gaseous InMe2, name: dimethylindium | binary-encounter-Bethe (BEB) theory on G0W0 levels//ωB97X-D3(BJ) (remark: not checked against measurements) | total electron-impact ionization cross section Q_ion(8 eV) 0.206 Å² | total electron-impact ionization cross section Q_ion(10 eV) 0.711 Å² | total electron-impact ionization cross section Q_ion(12 eV) 1.35 Å² | total electron-impact ionization cross section Q_ion(15 eV) 2.70 Å² | total electron-impact ionization cross section Q_ion(20 eV) 5.24 Å² | total electron-impact ionization cross section Q_ion(30 eV) 8.62 Å²
gaseous Co(C2Me2)(CO)(NO), name: (2-butyne)(carbonyl)(nitrosyl)cobalt | binary-encounter-Bethe (BEB) theory on Hartree-Fock orbitals with an ωB97M-V threshold (remark: not checked against measurements; its ionization threshold is unsure; spin-contaminated) | total electron-impact ionization cross section Q_ion(8 eV) 0.0262 Å² | total electron-impact ionization cross section Q_ion(10 eV) 0.243 Å²
gaseous Mo(EtCp)2H, name: bis(ethylcyclopentadienyl)hydridomolybdenum | binary-encounter-Bethe (BEB) theory on G0W0 levels//ωB97X-D3(BJ) (remark: not checked against measurements) | total electron-impact ionization cross section Q_ion(8 eV) 0.868 Å² | total electron-impact ionization cross section Q_ion(10 eV) 2.58 Å² | total electron-impact ionization cross section Q_ion(12 eV) 4.98 Å² | total electron-impact ionization cross section Q_ion(15 eV) 10.3 Å² | total electron-impact ionization cross section Q_ion(20 eV) 19.8 Å² | total electron-impact ionization cross section Q_ion(30 eV) 33.1 Å²
gaseous Ru(C6H6)(cod), name: (benzene)(1,5-cyclooctadiene)ruthenium | binary-encounter-Bethe (BEB) theory on G0W0 levels//ωB97X-D3(BJ) (remark: not checked against measurements) | total electron-impact ionization cross section Q_ion(8 eV) 0.655 Å² | total electron-impact ionization cross section Q_ion(10 eV) 2.69 Å² | total electron-impact ionization cross section Q_ion(12 eV) 5.41 Å² | total electron-impact ionization cross section Q_ion(15 eV) 11.0 Å² | total electron-impact ionization cross section Q_ion(20 eV) 20.8 Å² | total electron-impact ionization cross section Q_ion(30 eV) 34.3 Å²
gaseous YF, name: yttrium monofluoride | binary-encounter-Bethe (BEB) theory on G0W0 levels//ωB97X-D3(BJ) (remark: not checked against measurements) | total electron-impact ionization cross section Q_ion(8 eV) 1.09 Å² | total electron-impact ionization cross section Q_ion(10 eV) 2.36 Å² | total electron-impact ionization cross section Q_ion(12 eV) 3.30 Å² | total electron-impact ionization cross section Q_ion(15 eV) 4.28 Å² | total electron-impact ionization cross section Q_ion(20 eV) 5.53 Å² | total electron-impact ionization cross section Q_ion(30 eV) 6.61 Å²
gaseous Ir(CO)(CNMe), name: carbonyl(methyl isocyanide)iridium | binary-encounter-Bethe (BEB) theory on G0W0 levels//ωB97X-D3(BJ) (remark: not checked against measurements) | total electron-impact ionization cross section Q_ion(8 eV) 0.181 Å² | total electron-impact ionization cross section Q_ion(10 eV) 1.54 Å² | total electron-impact ionization cross section Q_ion(12 eV) 2.98 Å² | total electron-impact ionization cross section Q_ion(15 eV) 5.01 Å² | total electron-impact ionization cross section Q_ion(20 eV) 8.59 Å² | total electron-impact ionization cross section Q_ion(30 eV) 13.6 Å²
gaseous Ir(EtCp)2, name: bis(ethylcyclopentadienyl)iridium | binary-encounter-Bethe (BEB) theory on G0W0 levels//ωB97X-D3(BJ) (remark: not checked against measurements) | total electron-impact ionization cross section Q_ion(8 eV) 1.16 Å² | total electron-impact ionization cross section Q_ion(10 eV) 3.38 Å² | total electron-impact ionization cross section Q_ion(12 eV) 5.87 Å² | total electron-impact ionization cross section Q_ion(15 eV) 11.3 Å² | total electron-impact ionization cross section Q_ion(20 eV) 21.0 Å² | total electron-impact ionization cross section Q_ion(30 eV) 34.6 Å²
gaseous VHEt3, name: triethylhydridovanadium | binary-encounter-Bethe (BEB) theory on Hartree-Fock orbitals with an ωB97M-V threshold (remark: not checked against measurements) | total electron-impact ionization cross section Q_ion(8 eV) 0.0467 Å² | total electron-impact ionization cross section Q_ion(10 eV) 0.226 Å² | total electron-impact ionization cross section Q_ion(12 eV) 0.874 Å² | total electron-impact ionization cross section Q_ion(15 eV) 2.68 Å² | total electron-impact ionization cross section Q_ion(20 eV) 7.28 Å² | total electron-impact ionization cross section Q_ion(30 eV) 14.0 Å²
gaseous MoCp(CO)2, name: dicarbonyl(cyclopentadienyl)molybdenum | binary-encounter-Bethe (BEB) theory on Hartree-Fock orbitals with an ωB97M-V threshold (remark: not checked against measurements; its ionization threshold is unsure) | total electron-impact ionization cross section Q_ion(8 eV) 0.134 Å² | total electron-impact ionization cross section Q_ion(10 eV) 0.968 Å²
gaseous Ti(GeH3)(NMe2)3, name: tris(dimethylamido)(germyl)titanium | binary-encounter-Bethe (BEB) theory on Hartree-Fock orbitals with an ωB97M-V threshold (remark: not checked against measurements) | total electron-impact ionization cross section Q_ion(8 eV) 0.00261 Å² | total electron-impact ionization cross section Q_ion(10 eV) 0.635 Å² | total electron-impact ionization cross section Q_ion(12 eV) 2.00 Å² | total electron-impact ionization cross section Q_ion(15 eV) 4.99 Å² | total electron-impact ionization cross section Q_ion(20 eV) 11.5 Å² | total electron-impact ionization cross section Q_ion(30 eV) 21.4 Å²
gaseous MnI, name: manganese monoiodide | binary-encounter-Bethe (BEB) theory on G0W0 levels//ωB97X-D3(BJ) (remark: not checked against measurements) | total electron-impact ionization cross section Q_ion(8 eV) 0.0389 Å² | total electron-impact ionization cross section Q_ion(10 eV) 0.643 Å² | total electron-impact ionization cross section Q_ion(12 eV) 2.02 Å² | total electron-impact ionization cross section Q_ion(15 eV) 3.93 Å² | total electron-impact ionization cross section Q_ion(20 eV) 6.27 Å² | total electron-impact ionization cross section Q_ion(30 eV) 8.80 Å²
gaseous Zn(NiPr2), name: (diisopropylamido)zinc | binary-encounter-Bethe (BEB) theory on Hartree-Fock orbitals with an ωB97M-V threshold (remark: not checked against measurements) | total electron-impact ionization cross section Q_ion(8 eV) 0.206 Å² | total electron-impact ionization cross section Q_ion(10 eV) 0.989 Å² | total electron-impact ionization cross section Q_ion(12 eV) 1.72 Å² | total electron-impact ionization cross section Q_ion(15 eV) 3.50 Å²
gaseous InMe(CF3), name: methyl(trifluoromethyl)indium | binary-encounter-Bethe (BEB) theory on G0W0 levels//ωB97X-D3(BJ) (remark: not checked against measurements) | total electron-impact ionization cross section Q_ion(8 eV) 0.00123 Å² | total electron-impact ionization cross section Q_ion(10 eV) 0.256 Å² | total electron-impact ionization cross section Q_ion(12 eV) 0.659 Å² | total electron-impact ionization cross section Q_ion(15 eV) 1.41 Å² | total electron-impact ionization cross section Q_ion(20 eV) 3.55 Å² | total electron-impact ionization cross section Q_ion(30 eV) 7.26 Å²
gaseous Li(dmae), name: (2-dimethylaminoethoxo)lithium | binary-encounter-Bethe (BEB) theory on G0W0 levels//ωB97X-D3(BJ) (remark: not checked against measurements) | total electron-impact ionization cross section Q_ion(8 eV) 0.0282 Å² | total electron-impact ionization cross section Q_ion(10 eV) 0.647 Å² | total electron-impact ionization cross section Q_ion(12 eV) 1.47 Å² | total electron-impact ionization cross section Q_ion(15 eV) 3.27 Å² | total electron-impact ionization cross section Q_ion(20 eV) 7.07 Å² | total electron-impact ionization cross section Q_ion(30 eV) 12.6 Å²
gaseous TiCp2Cl, name: chlorobis(cyclopentadienyl)titanium | binary-encounter-Bethe (BEB) theory on Hartree-Fock orbitals with an ωB97M-V threshold (remark: not checked against measurements) | total electron-impact ionization cross section Q_ion(8 eV) 0.0897 Å² | total electron-impact ionization cross section Q_ion(10 eV) 0.674 Å² | total electron-impact ionization cross section Q_ion(12 eV) 2.24 Å²
gaseous W(C6H6)2, name: bis(benzene)tungsten | binary-encounter-Bethe (BEB) theory on G0W0 levels//ωB97X-D3(BJ) (remark: not checked against measurements) | total electron-impact ionization cross section Q_ion(8 eV) 3.22 Å² | total electron-impact ionization cross section Q_ion(10 eV) 5.59 Å² | total electron-impact ionization cross section Q_ion(12 eV) 8.44 Å² | total electron-impact ionization cross section Q_ion(15 eV) 13.3 Å² | total electron-impact ionization cross section Q_ion(20 eV) 21.4 Å² | total electron-impact ionization cross section Q_ion(30 eV) 32.1 Å²